Computed values

Hf3Zr5N8 (space group P-1), S substituting for N (site 2 of 4), 1 in 16
functional: GGA-PBEsol
near-Fermi-level density of states (DOS, window half-width ≈ 0.4 eV): 0.305 states/eV per atom

Zr3Ti3GaSb2 (space group P-62m, no. 189), neutral Sb interstitial (Sb(i)), 27-site supercell, all Δμ = 0 relative to the elemental phases
functional: HSE
remark: doubtful: it includes the strain energy of another functional's geometry
E_form: 3.58 eV

MnFeGe (space group Pnma, no. 62)
functional: GGA-PBEsol
near-Fermi-level density of states (DOS, window half-width ≈ 0.4 eV): 0.585 states/eV per atom
spin polarization near the Fermi level: -45.76 %
highest spin magnetic moment among all atomic sites: 2.933 μB

Fe5AgPt3Ni (space group Pmm2, no. 25)
functional: EAM (force field)
GH: 45.96 GPa
Hill Young's modulus EH: 126.4 GPa
highest Gamma-point phonon wavenumber of the calculated cell: 256.6 1/cm
Poisson's ratio (Hill): 0.375
longitudinal acoustic velocity (polycrystalline average): 4.138 km/s
transverse wave speed cT in a polycrystalline solid: 1.850 km/s